crystal & space group & system & theory & remark & result \\
\hline
BaGa4Se7 & Pc & - & an optimally tuned hybrid (PBE-based) & - & optimally tuned short-range exact-exchange fraction 33.9 %; spread of the Wannier function used for tuning 2.51 Å² \\
Cd$_{16}$PdTe$_{16}$ & No. 217 & - & r²SCAN & - & calculated bandgap 0.62 eV \\
Zr$_{2}$VMnGe$_{2}$ & No. 115 & - & r²SCAN & - & magnetic moment 0.00 μB per atom \\
TiFe$_{40}$Zn$_{7}$ & No. 8 & - & r²SCAN & - & formation energy per atom 0.00 eV/atom \\
SmAcO$_{2}$I$_{2}$ & No. 51 & - & DD-r2SCANH & 4f levels left out & calculated bandgap 5.71 eV \\
Ga4As3P & P-43m & - & r2SCAN+rVV10 & - & volume per atom 21.9 Å^3/atom \\
CdSn$_{4}$Se$_{5}$ & No. 156 & - & HSE06 & - & calculated bandgap 0.64 eV \\
AcWN3 & R3c & (11-20) surface & r2SCAN+rVV10 & - & E$_{vac}$ − E$_{VBM}$ 5.09 eV \\
V2GeAs3 & Cm & - & r²SCAN & - & magnetic moment 0.00 μB per atom \\
Ba$_{3}$MgTiWO$_{9}$ & No. 186 & - & r²SCAN & - & volume per atom 13.8 Å^3/atom \\
Cu$_{3}$Nb$_{7}$O$_{19}$ & No. 176 & - & HSE06 & - & calculated minimum direct band gap 1.87 eV; calculated fundamental gap including spin–orbit effects 1.69 eV \\
Rb$_{5}$NaAl$_{3}$O$_{3}$(BO$_{3}$)$_{3}$ & No. 1 & - & r²SCAN & - & formation energy per atom -2.56 eV/atom \\
Sr2ZnNiO5 & P-62m & - & r2SCAN+U & - & calculated minimum direct band gap 1.53 eV \\
BaBON & No. 161 & - & HSE06 & - & volume per atom 15.5 Å^3/atom \\
GaAlP$_{2}$ & No. 115 & - & r²SCAN & - & volume per atom 20.4 Å^3/atom \\
OsIr$_{2}$ & No. 139 & (102) surface & r2SCAN+rVV10 & - & surface energy γ 3.45 J/m² \\